r2SCAN ΔSCF predicts that the nearest metal to an H on metal at an O vacancy holding two H (charge +2) in amorphous 3:1:1 indium-gallium-zinc oxide (remark: not checked against measurements; a learned potential made the glass; without the cell's charged background, about 0.2 eV higher per unit of positive charge) has a ΔEB(In 3d) relative to the In average in the defect-free film (mean of 4 sites where the atom is In) of 0.17 eV, a lower end of the range of In 3d binding-energy shifts ΔEb at 4 In sites (zero at the In mean of the film without defects) of -0.05 eV and an In 3d core-level binding energy shift relative to the In average in the defect-free film (maximum over 4 sites where the atom is In) of 0.51 eV.

LAK ΔSCF on r2SCAN geometries predicts that an O atom (neighbours Zn at 2.18 Å (which has 4 O), In at 2.21 Å (6 O), In at 2.23 Å (5 O), In at 2.28 Å (6 O)) in amorphous ternary oxide containing indium and zinc in a mole ratio of 2 to 1 (defect-free, quenched sample 5) (remark: not checked against measurements; a learned potential made the glass) has a XPS chemical shift ΔEb of the O 1s level relative to its mean in the defect-free film of -0.16 eV.

PBE0-D3(BJ) on r2SCAN+rVV10 geometries predicts that the reaction Si-Si + HBr → Si-Br + H-Si of one molecule with one Si-Si bond in hydrogenated amorphous silicon, with 10% H (modelled as H12Si108) (at one 2.43 Å bond picked for a low transition state, with the attacked Si bonded to 4 Si, and the leaving Si to 4 Si at angles of 94°, 104° and 126° to the bond) (remark: barely checked against measurements; a learned potential made the glass; probably about 0.2 eV too low, to judge by coupled cluster on molecules) has an activation energy Ea from the lowest-energy pre-reaction state at the bond of 0.46 eV.

rev-vdW-DF2 predicts that an ordered monolayer of the carboxylic acid C12H24O2 (R-COOH → RCOO* + H*, R = undecyl, H* on a surface anion) on uncovered (10-10) surface of hexagonal wurtzite-type ZnO (3.98 molecules per nm², 2 per cell) (remark: this kind of calculation missed its lab check) has a film thickness from the topmost atom of the uncoated substrate to the topmost atom of the monolayer, ignoring hydrogen of 12.6 angstrom.

PBEsol gives ZrN [Fm-3m] (in shear on (111) along [1-10], other stresses relaxed) (remark: not checked against measurements) an engineering shear strain at peak shear stress of 24.5 %.

HSE06 on r2SCAN geometries gives an O atom (bonded to 2 In and 2 Zn; 3.78 Å from the defect) at an O vacancy with one H 3.7 Å away (charge -1; as H on metal; the missing O was bonded to 1 In and 2 Zn; the metals nearest to the vacant site are In at 1.7 Å, Zn at 1.8 Å, Zn at 1.9 Å, Zn at 2.5 Å and Zn at 3.2 Å) in underdense amorphous InGaZnO4 of density 5.24 g/cm³ (remark: such values missed their lab check; a learned potential made the glass; metals trap two of the electrons, and in HSE06 such forms are almost never as stable as charge +1) a ¹⁷O quadrupole coupling C_Q (eQV_zz/h) of 0.89 MHz.

ωB97X-D3(BJ) gives the precursor complex in the gas-phase ligand metathesis of NbH3F2 with BH3 giving NbH4F and BH2F (singlet) a ΔS with respect to the free reactants at 298 K and 1 bar of -156.6 J/(mol K), an additional inter-reactant Nb–B bond distance of 2.21 angstrom, a MBO of the extra Nb–B bond between the two reactants of 0.68, an additional inter-reactant Nb–H bond distance of 2.02 angstrom, a MBO of the extra Nb–H bond between the two reactants of 0.28 and a hydrogen–boron interatomic distance (shorter additional reactant–reactant bond) of 1.26 angstrom.

RPBE gives Sn diffusion along the Σ3 (112)[1-10] symmetric tilt grain boundary in fcc Rh (remark: the same calculation in r2SCAN missed its lab check) a solute segregation energy from the preferred site in bulk rhodium (negative for binding) of -0.31 eV.

r2SCAN with a full core hole predicts that an O atom (neighbours In at 2.10 Å (which has 5 O), In at 2.14 Å (6 O), In at 2.19 Å (6 O), In at 2.23 Å (6 O)) in amorphous 1:2:1 indium-gallium-zinc oxide (defect-free, quenched sample 5, 1 eV broadening, energy scale calibrated to ZnO's measured peak) (remark: not checked against measurements; a learned potential made the glass) has an O K-edge absorption cross section at the 1st of 3 peaks of 1.33 Mb, a σ_peak (O K-edge, 2nd of 3 peaks) of 0.58 Mb and a maximum cross-section of the 3rd of 3 peaks in the O K-edge absorption spectrum of 0.82 Mb.

r2SCAN + T-matrix and Boltzmann transport predicts that an interstitial Au atom in 4H-SiC (4H polytype, charge +1, no free-carrier scattering, averaged over directions) (remark: this method missed its lab check on dopants that give free carriers; the defect's scattering is probably a little low; rough, as a distortion around the defect is nearly unstable; its structure depends on the supercell's size) has a phonon thermal conductivity at 300 K and a defect density of 1 × 10¹⁷ cm⁻³ of 424 W/m-K, a κph (T = 300 K, n_def = 1 × 10¹⁸ cm⁻³) of 393 W/m-K, a phonon thermal conductivity at 300 K and a defect density of 1 × 10¹⁹ cm⁻³ of 278 W/m-K and a phononic thermal conductivity at 300 K with 1 × 10²⁰ defects per cubic centimeter of 99.0 W/m-K.

optB88-vdW on rev-vdW-DF2 geometries gives an ordered monolayer of the carboxylic acid C7HF5O2 (R-COOH → RCOO* + ½ H2, R = pentafluorophenyl) on (100) face of bare copper (2.63 molecules per nm², 1 per cell) (remark: this kind of calculation missed its lab check; such changes were mostly too negative; noisy by about 0.05 eV) a work function shift ΔΦ on coating of 0.09 eV.

transition-state theory with Eckart tunneling on PBE0-D3(BJ)//ωB97X-D3(BJ) predicts that the gas-phase conversion of Mo(OH)3F3 to Mo(OH)4F2 via protonolysis by H2O with release of HF (remark: the same calculation in ωB97M-V missed its lab check on rates) has a log₁₀[k∞(100 °C)/(cm³ molec⁻¹ s⁻¹)] of -20.6, a log₁₀[k∞(200 °C)/(cm³ molec⁻¹ s⁻¹)] of -19.2, a log₁₀[k∞(300 °C)/(cm³ molec⁻¹ s⁻¹)] of -18.3 and a log₁₀[k∞(400 °C)/(cm³ molec⁻¹ s⁻¹)] of -17.7.

binary-encounter-Bethe (BEB) theory on G0W0 levels//ωB97X-D3(BJ) gives gaseous Cr(CO)5(SMe2) (name: pentacarbonyl(dimethyl sulfide)chromium) (remark: not checked against measurements) a total ionization cross section at an incident electron energy of 50 eV of 26.7 Å², a total ionization cross section at an incident electron energy of 70 eV of 29.2 Å², a total ionization cross section at an incident electron energy of 100 eV of 29.3 Å², a total ionization cross section at an incident electron energy of 200 eV of 24.5 Å², a total ionization cross section at an incident electron energy of 500 eV of 15.0 Å² and a total ionization cross section at an incident electron energy of 1000 eV of 9.27 Å².

PBE0-D3(BJ)/SMD//B3LYP-D4 predicts that aqueous Si-O bond cleavage of Si(OH)3-OAl(OH)3⁻ (Al silicate cluster model) by H3PO4 (3 further explicit waters, etchant at 1 mol/L, associative path) (remark: this method missed its lab check; includes the metal's uptake of water; the metal may hold too few waters; forms with a further bridge, which can be much lower, were left out) has a ΔG‡(TS1) vs. separated reactants (Si–O formation, 25 °C) of 42.9 kJ mol⁻¹ and a Gibbs free energy of the first intermediate (adduct) relative to the separated reactants at 25 °C of 26.5 kJ mol⁻¹.

LC-ωPBE-D3(BJ)/SMD//B3LYP-D4 gives aqueous H2O2 with F⁻ oxidizing the Ge-Ge bond of the germanium model cluster GeH(GeH3)2-GeH3 (3 further explicit waters, etchant at 1 mol/L, its parts already together, one-step oxidation) (remark: this method missed its lab check) a G(reactant complex) − G(separated reactants) at 25 °C of 15.5 kJ mol⁻¹, a ΔG‡ (separated-reactant reference), 2 Ge-O bonds form while Ge-Ge and O-O break and H transfers, 25 °C of 189.7 kJ mol⁻¹ and a Gibbs free energy of the product complex relative to the separated reactants at 25 °C of -310.5 kJ mol⁻¹.

DD-PBE0 on HSE06 geometries gives Ir on the Al site in α-Al2O3 (charge -3, spin 1/2, about C1 symmetry, nucleus: O with 3 Al at 1.80 to 1.87 Å and 1 Ir at 2.25 Å, 2.25 Å from the atom with the most spin) (remark: this charge is never the stable one) an isotropic part of the ¹⁷O hyperfine tensor of -80.6 MHz, an anisotropic part b of the ¹⁷O hyperfine interaction (A∥ = a_iso + 2b) of -14.6 MHz and a net unpaired spin inside the atomic Voronoi polyhedron of 0.086 electrons.